Cu$_{3}$WAs$_{2}$ (P$\bar{4}$m2) | DFT-PBEsol | lowest zone-center optical phonon frequency (negative if imaginary) 71.13 cm⁻¹
ScGeSe$_{3}$ (R$\bar{3}$) | PET-OMAD-S+D3(BJ) (machine-learned potential) | c$_{44}$ 20.14 GPa | max. Γ phonon freq. (computed cell) 325.1 cm⁻¹ | Poisson's ratio (Hill) 0.200
CsAsSTe (R3m) | DFT-r2SCAN | theoretical smallest direct gap 1.655 eV
Fe$_{3}$Ni$_{3}$Zn$_{2}$C$_{2}$ (Fmmm) | DFT-HSE06 | theoretical E$_{gap}$ 0.00 eV